First-principles data

We ran r2SCAN on CsMg4Pb2 [R-3m] and found that its density of states at the Fermi level is 0.30 per eV per atom. We ran r2SCAN on LiAlSi$_{2}$O$_{6}$ [C2/c, monoclinic] and found that its Li-site V$_{zz}$ is -0.081 ×10²¹ V/m², its EFG asymmetry parameter η at the Li site is 0.94, its size of the Li NMR quadrupolar coupling C$_{Q}$ is 0.078 MHz, its maximum lithium nuclear quadrupole resonance (NQR) frequency is 0.045 MHz, its Al-site V$_{zz}$ is 0.76 ×10²¹ V/m² and its EFG asymmetry parameter η at the Al site is 0.95.